Formula  Space group  Method  Result
orthorhombic RuOClF  Imm2, #44  DFT-HSE06  maximum magnitude of the atomic-sphere moment μ(Ru) 0.79 μB
triclinic FeCoRbF₆  P-1, #2  DFT-HSE06  maximum magnitude of the atomic-sphere moment μ(Fe) 4.10 μB; maximum magnitude of the atomic-sphere moment μ(Co) 2.63 μB; maximum magnitude of the atomic-sphere moment μ(F) 0.12 μB
rhombohedral PtNiSr₃O₆  R-3c, #167  DFT-HSE06  maximum magnitude of the atomic-sphere moment μ(Ni) 1.72 μB
Ni3Te4  Fd-3m  DFT-HSE06  maximum magnitude of the atomic-sphere moment μ(Ni) 0.83 μB